Calculated properties

DFT-r2SCAN predicts that PdCo<sub>3</sub>Mn (Imm2) (remark: doubtful: it includes the strain energy of another functional's geometry) has an energy of formation of 0.11 eV/atom. DFT-HSE06 gives CuV<sub>2</sub> (P-3m1) (remark: doubtful: it includes the strain energy of another functional's geometry) an energy of formation of 0.25 eV/atom. DFT-PBEsol predicts that Sn<sub>2</sub>PbBaO<sub>6</sub> (P4/mmm) has an energy of formation of -1.87 eV/atom. vdW-DF2 gives PbMgSeTe (P2/m) an energy of formation of -0.78 eV/atom.